Calculated properties

formula  case  method  remark  result
aqueous cleavage of the Ge-O bond of Ge(OH)3-OSi(OH)3 (a cluster model of SiGe's oxide) by H2O2 (keeping its O-O bond)  3 extra explicit H2O, [etchant] = 1 M, associative pathway  ωB97M-V/C-PCM//B3LYP-D4  this method missed its lab check; the change with temperature is unreliable  common logarithm of the transition-state theory (TST) rate per bond per second in 1 molar etchant at 80 °C 3.3
oxidative attack of aqueous HO2⁻ on the Si–Ge bond of the SiH3–GeH3 cluster model of SiGe  extra explicit H2O: 3, etchant: 1 mol/L, reaction type: multistep oxidation  r2SCAN-D4/SMD//B3LYP-D4  this method missed its lab check; the change with temperature is unreliable; ωB97M-V's barriers for Ge and SiGe are far above those from measured etch rates  common logarithm of the transition-state theory (TST) rate per bond per second in 1 molar etchant at 80 °C 6.5
silicon–carbon bond cleavage by the F⁻ ion in water for SiC or SiCO modeled as the cluster SiF3-CH2SiH3  3 extra explicit H2O, [etchant] = 1 M, associative pathway  PBE0-D3(BJ)/SMD//B3LYP-D4  this method missed its lab check; the change with temperature is unreliable  common logarithm of the transition-state theory (TST) rate per bond per second in 1 molar etchant at 80 °C -5.5
the aqueous cleavage of the Si-O bond of SiF3-OSiH3 (a cluster model of SiO2) by HF2⁻ with NH4⁺  3 further explicit waters, etchant at 1 mol/L, its parts already together, associative path  ωB97M-V/C-PCM//B3LYP-D4  this method missed its lab check; the change with temperature is unreliable  log10 k (Eyring, per bond, k in s⁻¹, 80 °C, 1 M preassociated etchant) 7.1
Si-H bond breaking in SiH3-H (etch species: OH⁻, solvent: water)  3 extra explicit H2O, [etchant] = 1 M, associative pathway  LC-ωPBE-D3(BJ)/SMD//B3LYP-D4  this method missed its lab check; the change with temperature is unreliable  common logarithm of the transition-state theory (TST) rate per bond per second in 1 molar etchant at 80 °C 0.9
Si-Cl bond breaking in Si(OH)3-Cl (etch species: OH⁻, solvent: water)  3 additional explicit water molecules, 1 M etchant, direct pathway without adduct formation  DLPNO-CCSD(T)/CBS//B3LYP-D4 plus ωB97M-V/SMD solvation  this method missed its lab check; the change with temperature is unreliable  common logarithm of the transition-state theory (TST) rate per bond per second in 1 molar etchant at 80 °C 6.9
the aqueous cleavage of the V-O bond of VO(OH)2-OVO(OH)2 (a cluster model of V2O5) by H2O2 (keeping its O-O bond)  3 further explicit waters, etchant at 1 mol/L, a path on which the metal first binds the new group  r2SCAN-D4/SMD//B3LYP-D4  this method missed its lab check; the change with temperature is unreliable; the metal has fewer neighbors than in many solids, so may react far more easily than its film; the metal may hold too few waters; ωB97M-V's barriers on metals are below measured ones; forms with a further bridge, which can be much lower, were left out  common logarithm of the transition-state theory (TST) rate per bond per second in 1 molar etchant at 80 °C 4.3
breaking of the germanium-germanium bond in GeF3-GeH3 (a molecular model of germanium) by the HF2⁻ ion in water  3 extra explicit H2O, [etchant] = 1 M, associative pathway  PBE0-D3(BJ)/SMD//B3LYP-D4  this method missed its lab check; the change with temperature is unreliable; B3LYP-D4 and ωB97M-V disagree, so the saddle may be misplaced; ωB97M-V's barriers for Ge and SiGe are far above those from measured etch rates  common logarithm of the transition-state theory (TST) rate per bond per second in 1 molar etchant at 80 °C -8.6
hydrolysis of the Si–O bond in the SiO2 cluster model SiF3-OSi(OH)F2 by H2O in aqueous solution  3 additional explicit water molecules, pure water, associative mechanism  r2SCAN-D4/SMD//B3LYP-D4  this method missed its lab check; the change with temperature is unreliable  log₁₀(k_TST/s⁻¹) per bond (pure H₂O, 80 °C) 9.1; log₁₀(k_TST/s⁻¹) per bond (pure H₂O, 160 °C) 8.7
the aqueous cleavage of the Si-Si bond of Si(OSiH3)(SiH3)2-SiH3 (a cluster model of silicon under its native oxide) by HF  3 further explicit waters, etchant at 1 mol/L, associative path  LC-ωPBE-D3(BJ)/SMD//B3LYP-D4  this method missed its lab check; the change with temperature is unreliable  common logarithm of the transition-state theory (TST) rate per bond per second in 1 molar etchant at 80 °C -5.1
Si-F cleavage by H3PO4(aq) in Si(OH)3-F  3 extra explicit H2O, [etchant] = 1 M, associative pathway  PBE0-D3(BJ)/SMD//B3LYP-D4  this method missed its lab check; the change with temperature is unreliable  common logarithm of the transition-state theory (TST) rate per bond per second in 1 molar etchant at 80 °C 1.5; common logarithm of the transition-state theory (TST) rate per bond per second in 1 molar etchant at 160 °C 1.4
aqueous cleavage of the Si-O bond of Si(CH3)3-OSi(OH)3 (a cluster model of a silylated oxide or low-k film) by water (helped by acetic acid)  3 additional explicit water molecules, 1 M etchant, direct pathway without adduct formation  LC-ωPBE-D3(BJ)/SMD//B3LYP-D4  this method missed its lab check; the change with temperature is unreliable  common logarithm of the transition-state theory (TST) rate per bond per second in 1 molar etchant at 80 °C -1.9
aqueous cleavage of the Si-O bond of Si(OH)3-OGe(OH)3 (a cluster model of SiGe's oxide) by water (helped by H3PO4)  3 extra explicit H2O, [etchant] = 1 M, associative pathway  ωB97M-V/C-PCM//B3LYP-D4  this method missed its lab check; the change with temperature is unreliable  common logarithm of the transition-state theory (TST) rate per bond per second in 1 molar etchant at 80 °C -1.7; common logarithm of the transition-state theory (TST) rate per bond per second in 1 molar etchant at 160 °C -1.3
the aqueous cleavage of the Ge-Ge bond of GeH2(GeH3)-GeH3 (a cluster model of germanium) by H2F3⁻  3 further explicit waters, etchant at 1 mol/L, direct path with no adduct  PBE0-D3(BJ)/SMD//B3LYP-D4  this method missed its lab check; the change with temperature is unreliable; ωB97M-V's barriers for Ge and SiGe are far above those from measured etch rates  common logarithm of the transition-state theory (TST) rate per bond per second in 1 molar etchant at 80 °C -11.6
wet-etch reaction in which liquid water breaks the Si-Si bond of silicon modeled as a SiH2(OH)-SiF3 cluster  3 additional explicit water molecules, pure water, associative mechanism  r2SCAN-D4/SMD//B3LYP-D4  this method missed its lab check; the change with temperature is unreliable  log₁₀(k_TST/s⁻¹) per bond (pure H₂O, 80 °C) 3.4; log₁₀(k_TST/s⁻¹) per bond (pure H₂O, 160 °C) 3.7
H3O⁺-assisted cleavage of the Ge–O bond by HF in water for the GeH2(SiH3)-OH cluster model of SiGe  associative reaction path, 1 M etchant as a preformed complex, 3 added explicit waters  ωB97M-V/C-PCM//B3LYP-D4  this method missed its lab check; the change with temperature is unreliable; rough, as its top isn't a saddle  log10 k (Eyring, per bond, k in s⁻¹, 80 °C, 1 M preassociated etchant) 7.4
NH4⁺-assisted cleavage by F⁻ of the Ge–Si bond in a GeH2(SiH3)-SiH3 cluster representing SiGe in water  direct mechanism with no adduct intermediate, 3 additional explicit waters, preformed etchant complex at 1 mol/L  LC-ωPBE-D3(BJ)/SMD//B3LYP-D4  this method missed its lab check; the change with temperature is unreliable; ωB97M-V's barriers for Ge and SiGe are far above those from measured etch rates  log10 k (Eyring, per bond, k in s⁻¹, 80 °C, 1 M preassociated etchant) -15.8
the aqueous cleavage of the P-O bond of [PH(O)(OH)-OPH(O)2]⁻ by water  3 further explicit waters, in pure water, direct path with no adduct  DLPNO-CCSD(T)/CBS//B3LYP-D4 plus ωB97M-V/SMD solvation  this method missed its lab check; the change with temperature is unreliable  log₁₀(k_TST/s⁻¹) per bond (pure H₂O, 80 °C) -3.2; log₁₀(k_TST/s⁻¹) per bond (pure H₂O, 160 °C) -1.7
Si–Si bond rupture in aqueous medium with HF as the etching species (silicon represented by the cluster Si(OH)2F–SiH3)  3 extra explicit H2O, [etchant] = 1 M, associative pathway  LC-ωPBE-D3(BJ)/SMD//B3LYP-D4  this method missed its lab check; the change with temperature is unreliable  common logarithm of the transition-state theory (TST) rate per bond per second in 1 molar etchant at 80 °C -3.6
the aqueous cleavage of the Si-O bond of Si(OH)3-OH by HO2⁻ (keeping its O-O bond)  3 further explicit waters, etchant at 1 mol/L, associative path  DLPNO-CCSD(T)/CBS//B3LYP-D4 plus ωB97M-V/SMD solvation  this method missed its lab check; the change with temperature is unreliable  common logarithm of the transition-state theory (TST) rate per bond per second in 1 molar etchant at 80 °C 3.7
wet-etch step in which aqueous HF2⁻ breaks the Si-O bond of the SiGe oxide model SiF3-OGe(OH)3  3 extra explicit H2O, [etchant] = 1 M, associative pathway  r2SCAN-D4/SMD//B3LYP-D4  this method missed its lab check; the change with temperature is unreliable  common logarithm of the transition-state theory (TST) rate per bond per second in 1 molar etchant at 80 °C 8.9
cleavage by HF2⁻ in water of the Si–N bond of a corner SiF-NH unit in the silicon nitride cage cluster Si4(NH)6 with its remaining corners capped by H  3 extra explicit H2O, [etchant] = 1 M, associative pathway  r2SCAN-D4/SMD//B3LYP-D4  this method missed its lab check; the change with temperature is unreliable; ωB97M-V's Si-N barriers are far below those from measured etch rates  common logarithm of the transition-state theory (TST) rate per bond per second in 1 molar etchant at 80 °C 6.9
aqueous cleavage of the B-N bond of B(OH)2-NHBH2 (a cluster model of boron nitride) by HF2⁻  3 extra explicit H2O, [etchant] = 1 M, associative pathway  ωB97M-V/C-PCM//B3LYP-D4  this method missed its lab check; the change with temperature is unreliable  common logarithm of the transition-state theory (TST) rate per bond per second in 1 molar etchant at 80 °C 1.3
B-O bond breaking by aqueous H3PO4 etchant in a B(OH)2-OSi(OH)3 cluster model of BSG (borosilicate glass)  2 extra explicit H2O, [etchant] = 1 M, associative pathway  r2SCAN-D4/SMD//B3LYP-D4  this method missed its lab check; the change with temperature is unreliable  common logarithm of the transition-state theory (TST) rate per bond per second in 1 molar etchant at 80 °C 3.9; common logarithm of the transition-state theory (TST) rate per bond per second in 1 molar etchant at 160 °C 3.6
aqueous-phase Si–O bond scission in the SiO2 model cluster Si(OSiH3)2(OH)-OSiH3 by H2O with the assistance of H2PO4⁻  3 extra explicit H2O, [etchant] = 1 M, associative pathway  r2SCAN-D4/SMD//B3LYP-D4  this method missed its lab check; the change with temperature is unreliable  common logarithm of the transition-state theory (TST) rate per bond per second in 1 molar etchant at 80 °C 2.5; common logarithm of the transition-state theory (TST) rate per bond per second in 1 molar etchant at 160 °C 2.4
acid hydrolysis of the Si–C bond in Si(OH)3-CH2SiH3 (a cluster model of SiC or SiCO) by H3O⁺ in aqueous solution  dissociative reaction path, 1 M etchant, 2 added explicit waters  ωB97M-V/C-PCM//B3LYP-D4  this method missed its lab check; the change with temperature is unreliable; probably too high, as the hydronium must stay beside the bond  common logarithm of the transition-state theory (TST) rate per bond per second in 1 molar etchant at 80 °C -10.0; common logarithm of the transition-state theory (TST) rate per bond per second in 1 molar etchant at 160 °C -7.4
silicon–hydrogen bond cleavage by the HF2⁻ ion in water for silicon modeled as a Si(SiH3)F2-H cluster  3 extra explicit H2O, [etchant] = 1 M, associative pathway  LC-ωPBE-D3(BJ)/SMD//B3LYP-D4  this method missed its lab check; the change with temperature is unreliable  common logarithm of the transition-state theory (TST) rate per bond per second in 1 molar etchant at 80 °C 5.3
aqueous cleavage of the Si-Sb bond of SiH2(OH)-SbH2 (a cluster model of antimony-doped silicon) by HF  3 extra explicit H2O, [etchant] = 1 M, associative pathway  DLPNO-CCSD(T)/CBS//B3LYP-D4 plus ωB97M-V/SMD solvation  this method missed its lab check; the change with temperature is unreliable  common logarithm of the transition-state theory (TST) rate per bond per second in 1 molar etchant at 80 °C 0.9
the aqueous oxidation of the Si-H bond of Si(GeH3)3-H (a cluster model of SiGe) by HO2⁻  3 further explicit waters, etchant at 1 mol/L, multistep oxidation  LC-ωPBE-D3(BJ)/SMD//B3LYP-D4  this method missed its lab check; the change with temperature is unreliable  common logarithm of the transition-state theory (TST) rate per bond per second in 1 molar etchant at 80 °C -6.4
silicon nitride wet-etch step in which aqueous H3O⁺ breaks the Si-N bond of the model cluster Si(NH2)F2-NH2 by acid hydrolysis  3 extra explicit H2O, [etchant] = 1 M, associative pathway  PBE0-D3(BJ)/SMD//B3LYP-D4  this method missed its lab check; the change with temperature is unreliable; another path, with a much lower barrier, may be taken instead; ωB97M-V's Si-N barriers are far below those from measured etch rates  common logarithm of the transition-state theory (TST) rate per bond per second in 1 molar etchant at 80 °C 4.1; common logarithm of the transition-state theory (TST) rate per bond per second in 1 molar etchant at 160 °C 5.8
OH⁻-mediated Sn–O bond scission in the SnO2 model cluster Sn(OH)3-OSn(OH)3 in water  1 further explicit water, etchant at 1 mol/L, hydrolysis  PBE0-D3(BJ)/SMD//B3LYP-D4  this method missed its lab check; the change with temperature is unreliable; the metal has fewer neighbors than in many solids, so may react far more easily than its film; the metal may hold too few waters; with so few waters the separated reactants lie too high, so the etchant seems too reactive; ωB97M-V's barriers on metals are below measured ones; forms with a further bridge, which can be much lower, were left out  common logarithm of the transition-state theory (TST) rate per bond per second in 1 molar etchant at 80 °C 7.0
the aqueous cleavage of the Si-Cl bond of SiCl(OH)2-Cl by HF  3 further explicit waters, etchant at 1 mol/L, associative path  PBE0-D3(BJ)/SMD//B3LYP-D4  this method missed its lab check; the change with temperature is unreliable  common logarithm of the transition-state theory (TST) rate per bond per second in 1 molar etchant at 80 °C 4.4